Computed values

HSE06 on r2SCAN geometries run on Si (space group Fd-3m, cubic), chlorine interstitial at the 90° Shockley partial, Burgers vector 1/6⟨112⟩, line along ⟨110⟩, glide plane (111), core structure: glide set, with the double-period reconstruction, one defect per 15.4 Å of line (remark: not checked against measurements) finished: lowest-formation-energy charge state in the dislocation core, E_F at midgap = 1 e, equilibrium charge state q in the bulk for E_F = E_VBM + E_g/2 = 1 e, (+1/-1) transition level above the bulk valence band maximum for the defect at the dislocation core = 0.86 eV, charge transition level ε(+1/0) in the bulk, relative to the VBM = 1.10 eV